Computed values

When aluminum atoms randomly occupying osmium lattice sites in cubic OsAl (#221) (6.1 defects per 100 lattice sites, i.e. 12% of the Os sublattice) is calculated with r2SCAN on PBEsol geometries, the rough proportion of the projected density of states (PDOS) at the Fermi energy due to aluminum is 1 % and the rough proportion of the projected density of states (PDOS) at the Fermi energy due to osmium is 99 %.

When volume diffusion of chlorine in molybdenum is calculated with RPBE (remark: the same calculation in r2SCAN missed its lab check), the energy difference between substitutional Cl and the most stable state of Cl there is 0.00 eV and the relative energy of the Cl interstitial or interstitialcy, referenced to the most stable Cl state there is 2.91 eV.

We ran HSE06 on r2SCAN geometries on a Ga atom (bonded to 5 O; 3.41 Å from the defect) at interstitial H (charge -1; as H on metal; nearest metals Zn at 1.7 Å, In at 1.9 Å, In at 3.0 Å, In at 3.3 Å and Ga at 3.4 Å) in amorphous phase of In-Ga-Zn-O with 3:1:1 cation stoichiometry (remark: such values missed their lab check; a learned potential made the glass; usually not the lowest form at this charge; the sign means little, as η is near 1) and found that its ⁷¹Ga quadrupole coupling C_Q (eQV_zz/h) is -14.2 MHz.

When gaseous InClI2 (name: chlorodiiodoindium) is calculated with binary-encounter-Bethe (BEB) theory on Hartree-Fock orbitals with an ωB97M-V threshold (remark: not checked against measurements), the σ_max (total electron-impact ionization) is 16.4 Å² and the position of the maximum in the electron ionisation cross-section is 62 eV.

When the reaction [C8H17S]* + HfCl4 → Cl* + [C8H17S]HfCl3 at a full inhibitor layer of 1-octanethiol (bound by OctSH → C8H17S* + ½ H2; 6.1 per nm²), less one molecule per cell, on bare copper(111) (A = 1.48 nm² per cell) is calculated with rev-vdW-DF2//r2SCAN+rVV10 (remark: not checked against measurements; from a constrained structure, not a true saddle; the products lie above the transition state; the top may be a constrained point on the way into the layer), the transition-state energy relative to the separated reactants is 1.06 eV.

We ran r2SCAN on m-HfO2 (4-coordinated O lattice site) and found that its distance between O and its nearest Hf neighbour is 2.13 Å, its spring constant for stretching between oxygen and the closest hafnium atom is 4.0 eV/Å², its distance between O and its 2nd closest neighboring Hf atom is 2.15 Å, its radial O–Hf force constant kr (2nd closest neighbouring Hf atom) is 3.6 eV/Å², its 3rd shortest O–Hf interatomic distance is 2.22 Å and its O–Hf stretching force constant for the 3rd nearest Hf atom is 0.2 eV/Å².

When the reaction CH3NCH2* → CH3NCH* + H* on Al-terminated γ-TiAl(110) is calculated with harmonic transition-state theory on optB88-vdW//rev-vdW-DF2 (remark: the same calculation in rev-vdW-DF2 missed its lab check on barriers), the decadic logarithm of the forward rate coefficient in s⁻¹ at 200 °C is 10.6, the decadic logarithm of the forward rate coefficient in s⁻¹ at 300 °C is 11.1, the decadic logarithm of the forward rate coefficient in s⁻¹ at 400 °C is 11.4, the 300 °C reverse rate constant per site at unit coverages, log10(k/s⁻¹) is 5.8 and the log10 γ at 300 °C, γ = reaction probability per gas-surface collision is 0.0.

When an isolated neutral Cr–Os atom pair (lowest-energy electronic solution found, classical scattering integral over the repulsive part of the pair potential, Os impact on Cr at rest, energy as E_lab) is calculated with scalar-relativistic r2SCAN (remark: not checked against measurements), the cross-section for nuclear stopping at an energy of 466 eV is 613 eV Å², the cross-section for nuclear stopping at an energy of 1398 eV is 1230 eV Å², the cross-section for nuclear stopping at an energy of 4659 eV is 2410 eV Å² and the cross-section for nuclear stopping at an energy of 13976 eV is 3970 eV Å².

When C at the symmetric tilt GB in hcp Ru with boundary plane (20-21) and tilt axis [1-210] (1.39 at/nm² of solute) is calculated with r2SCAN (remark: this method missed its lab check), the E_seg at the most stable site (reference: most stable site in bulk Ru, negative = bound) is -1.26 eV.

We ran PBEsol on aluminum atoms randomly occupying titanium lattice sites in cubic TiN (#225) (12.0 defects per 100 lattice sites, i.e. 24% of the Ti sublattice) and found that its density is 5.17 g cm⁻³ and its volume dilatation referred to a perfect lattice of as many sites (uncertain by no less than 0.5 percentage points) is -2.2 %.

We ran r2SCAN on cubic NiAl (#221) (under [100] uniaxial tensile stress) and found that its volumetric strain at a tensile strain of 15% is 2.6 %, its volumetric strain at a tensile strain of 17.5% is 3.1 %, its volumetric strain at a tensile strain of 20% is 3.6 %, its volumetric strain at a tensile strain of 22.5% is 4.0 %, its volumetric strain at a tensile strain of 25% is 4.6 % and its volumetric strain at a tensile strain of 27.5% is 5.4 %.

We ran r2SCAN on a Ga atom (bonded to 4 O; 2.87 Å from the defect) at an O vacancy (charge +2; the missing O was bonded to 2 In and 1 Ga; nearest metals In at 2.2 Å, Ga at 2.9 Å, Zn at 3.2 Å, In at 3.4 Å and Ga at 3.8 Å) in amorphous phase of In-Ga-Zn-O with 2:1:1 cation stoichiometry (remark: such values missed their lab check; a learned potential made the glass) and found that its ⁷¹Ga quadrupole coupling C_Q (eQV_zz/h) is -16.1 MHz and its asymmetry parameter of the nuclear quadrupole interaction is 0.17.